Calculated properties

interstitial H atom near the interface of a GeO2 layer on Ge(110), 7.7 Å into the Ge from interface 1, bonded to 2 Ge at charge +1, bonded to 1 Ge at charge -1
functional: TASK
remark: one site in one model; shallow levels aren't counted; its depth differs with its charge
preferred charge state for a Fermi level at the Ge valence-band edge: 1 e
thermodynamically stable charge state for E_F at the Ge CBM: -1 e